Computed values

| Compound | Symmetry | System | Method | Bader partial charge q on one aluminum atom lying 2.3 Å from the defect center [e] | Bader partial charge q on one aluminum atom lying 2.4 Å from the defect center [e] | Bader partial charge q on one oxygen atom lying 2.4 Å from the defect center [e] | Bader partial charge q on one oxygen atom lying 2.5 Å from the defect center [e] | q_Bader(O) for one atom 2.6 Å from the defect center (lower of 2 distinct values at this distance) [e] | Mean Bader charge on the 2 O atoms in the higher-valued of 2 groups at 2.6 Å from the defect centre [e] |
|---|---|---|---|---|---|---|---|---|---|
| α-alumina | R-3c | fluorine replacing oxygen complexed with germanium replacing aluminum, charge 0 | r2SCAN meta-GGA | 2.52 | 2.52 | -1.63 | -1.63 | -1.68 | -1.60 |